Simulation summary

Compound  Space group  Case  Theory  Magnetization M [μB per atom]
Ir3Co4  R-3m  (11-20) surface, 3.9 Å film  LDA  0.99